{"formula": "amorphous InGaZnO₄ with a low mass density of 4.75 g cm⁻³", "case": "Zn atom (with a share of the trapped electrons; neighbours O at 1.92 and 1.93 Å; nearest metal In at 2.51 Å; 4.99 Å from the defect) at interstitial H (charge -1; as a hydroxyl; nearest metals Ga at 2.4 Å, In at 2.5 Å, Zn at 2.7 Å, In at 2.9 Å and In at 3.0 Å)", "xc": "r2SCAN", "remark": "such values missed their lab check; a learned potential made the glass; metals trap two of the electrons, and in HSE06 such forms are almost never as stable as charge +1", "C_Q (e²qQ/h) of ⁶⁷Zn [MHz]": 42.3, "EFG tensor asymmetry": 0.08}
{"formula": "amorphous phase of In-Ga-Zn-O with 1:1:2 cation stoichiometry", "case": "Zn atom (bonded to 4 O; 3.22 Å from the defect) at an O vacancy holding one H (charge +1; as H on metal; the missing O was bonded to 2 In and 2 Zn; nearest metals In at 1.9 Å, Zn at 2.5 Å, In at 2.6 Å, Zn at 3.0 Å and Zn at 3.4 Å)", "xc": "HSE06 on r2SCAN geometries", "remark": "such values missed their lab check; a learned potential made the glass", "C_Q (e²qQ/h) of ⁶⁷Zn [MHz]": 28.1}
{"formula": "amorphous oxide of In and Zn in the atomic ratio 1:1", "case": "Zn atom (bonded to 4 O; 3.43 Å from the defect) at an O vacancy (charge 0; the missing O was bonded to 2 In and 2 Zn; nearest metals Zn at 1.6 Å, In at 2.0 Å, Zn at 2.1 Å, In at 2.3 Å and Zn at 3.4 Å)", "xc": "HSE06 on r2SCAN geometries", "remark": "such values missed their lab check; a learned potential made the glass; it may ionize in a larger cell", "C_Q (e²qQ/h) of ⁶⁷Zn [MHz]": 22.9}